bare Mo(110) surface, C atom (in C5H15N2Si; bonded to 3 H and Si) of reacted SiMe2(NMe2)2 (split into C5H15N2Si (on Mo) and CH3 (on Mo)), θ = 0.89 nm⁻² by r2SCAN+rVV10 (remark: other products may be lower) => shortest bond length C-H 1.09 Å, longest bond length C-H 1.10 Å, bond length C-Si 1.90 Å, height above the adsorbate-free surface's top heavy atom 3.2 Å
amorphous SiO₂ with 4.1 OH groups/nm², C atom (in C11H24N3Zr; bonded to 3 H and N; C-N 1.47 Å; one of 4 alike) of reacted ZrCp(NMe2)3 (turned into C11H24N3Zr (with H from the slab, on O)), θ = 0.69 nm⁻² by r2SCAN+rVV10 (remark: one small patch, and a learned potential made the glass; the surface is metastable, as it has a lower form; other products may be lower) => shortest bond length C-H 1.09 Å, longest bond length C-H 1.10 Å, height above the adsorbate-free surface's top heavy atom -0.8 Å